Computed values

Ga_W in free-standing monolayer 2H-WS2 / DFT-HSE06 (remark: a charge is only barely stable) / charge state with the lowest formation energy at midgap E_F 0.00 e / highest thermodynamically stable charge state 1 e / lowest accessible stable charge state q -2 e
Sb_Sn in free-standing monolayer 1T-SnS2 / dielectric-dependent range-separated hybrid r2SCAN / charge state with the lowest formation energy at midgap E_F 1 e / highest thermodynamically stable charge state 1 e / lowest accessible stable charge state q -1 e
Ni adsorbed on free-standing single-layer GaS / DFT-HSE06 / charge state with the lowest formation energy at midgap E_F 0.00 e / highest thermodynamically stable charge state 1 e / lowest accessible stable charge state q -1 e
Co_Mo in free-standing monolayer 2H-MoSe2 / r2SCAN+rVV10 / charge state with the lowest formation energy at midgap E_F 0.00 e
an adatom of Pt on free-standing monolayer InSe / dielectric-dependent range-separated hybrid r2SCAN / charge state with the lowest formation energy at midgap E_F 0.00 e / highest thermodynamically stable charge state 1 e / lowest accessible stable charge state q -1 e
an adatom of H on free-standing monolayer GaSe / dielectric-dependent range-separated hybrid r2SCAN / charge state with the lowest formation energy at midgap E_F 1 e / highest thermodynamically stable charge state 1 e / lowest accessible stable charge state q -1 e
adsorbed Au atom on suspended monolayer GeS with the puckered, black-phosphorus-like structure / rev-vdW-DF2 / charge state with the lowest formation energy at midgap E_F 0.00 e
interstitial Cu inside the layer in free-standing monolayer 2H-MoTe2 / rev-vdW-DF2 / charge state with the lowest formation energy at midgap E_F 0.00 e
isolated Ti adatom on an unsupported 1T-SnSe2 monolayer / r2SCAN+rVV10 / charge state with the lowest formation energy at midgap E_F 1 e
Sn substituting for O in free-standing monolayer SnO / r2SCAN+rVV10 (remark: a further charge may be stable) / charge state with the lowest formation energy at midgap E_F 0.00 e
free-standing single layer of 2H-WSe2 with one W atom removed / rev-vdW-DF2 / charge state with the lowest formation energy at midgap E_F 0.00 e
substitutional point defect Al_B in an unsupported h-BN monolayer / r2SCAN+rVV10 / charge state with the lowest formation energy at midgap E_F 0.00 e